formula  case  functional  distance from the nitrogen centre to a ligand iodine atom [Å]  smallest ∠(I–N–I) [deg]  θ<sub>max</sub>(I–N–I) [deg]
gaseous NI3  name: nitrogen triiodide  ωB97X-D3(BJ)  2.055  110  111